hexagonal Pd3Sn (P63/mmc), with the lattice vectors of Ni3Sn by DFT (r2SCAN) => calculated band gap 0.00 eV
monoclinic Ta4InGa (C2/m) by DFT-PBEsol => formation energy 0.00 eV per atom
Rb2AgCl (Cmcm) by DFT (r2SCAN) => formation energy -1.05 eV per atom
rhombohedral Y3C2 (R-3m) by SevenNet-0 (machine-learned potential) => elastic constant C44 11.34 GPa, Poisson's ratio (Hill average) 0.327, longitudinal speed of sound in a polycrystal 4.664 km/s, transverse speed of sound in a polycrystal 2.365 km/s, elastic Debye temperature 286.6 K
hexachlorobenzene (C6Cl6), +1% equibiaxial strain in (100) by DFT (LDA) (remark: doubtful) => electron effective mass 4.63 electron masses
monoclinic Y2Cd3Si2 (C2/m), with the lattice vectors of Y2Al3Si2 by DFT (r2SCAN) => elastic Debye temperature 361.1 K
monoclinic TaNb3Co2Si4 (C2) by DFT-PBEsol => calculated band gap 0.00 eV
tetragonal Ta5Mn4Ir (P4/mmm), under uniaxial strain of +2.4% in the [110] direction by DFT-PBEsol => density of states within about 0.2 eV of the Fermi level 0.671 states/eV per atom, energy relative to the unstrained cell 5.754 meV/atom, uniaxial stress, positive in tension 5.238 GPa